DFT results

Formula	Space group	Case	Functional	Remark	Result
monoclinic AgSnO₅As	C2/c	point defect Mo(As)	hybrid DFT (HSE06)	further charges may be stable	trap level E_t − E_v (0/+) 2.19 eV; trap depth E_c − E_t (0/+) 0.11 eV
Nd3ReO7	Cmcm	(110) surface, ending in O over O and Nd, from the bulk band edges	DFT (r2SCAN)	4f levels left out	ionisation energy 2.63 eV
(AlₓDy₁₋ₓ)₂O₃ (x = 0.9375)	R3̄c	disordered solid solution	hybrid DFT (HSE06)	4f levels left out	calculated VBM–CBM gap 7.44 eV
triclinic Tl₃SbS₄(010) surface	P1̄	terminated by Tl over S, from the bulk band edges	r2SCAN+rVV10	-	conduction band minimum below the vacuum level 3.42 eV
monoclinic magnesium nickel oxide Mg₂Ni₃O₈(110) surface	C2/m	terminated by O over O and Mg	r2SCAN+U	-	surface formation energy 1.60 J/m^2
monoclinic actinium bismuth sulfide AcBi₃S₆	P2₁/m	point defect Hᵢ, in the growth that favours it most	r2SCAN+rVV10 with HSE06 band edges	-	energy of formation for net charge +1 with the electron chemical potential at the VBM -0.12 eV; energy of formation for net charge -1 with the electron chemical potential at the VBM 3.04 eV
cubic BAs (boron monoarsenide)	F4̄3m	phosphorus interstitial migration, zinc-blende, charge state +1	hybrid DFT (HSE06)	-	migration barrier for 3D diffusion 1.33 eV
YₓHo₁₋ₓN (x = 0.246)	Fm3̄m	disordered solid solution	DFT (r2SCAN)	-	mixing enthalpy 0.8 meV per atom; enthalpic interaction parameter 0.009 eV per shared site; crystal density 9.26 g/cm³; V/V_Vegard − 1 0.0 %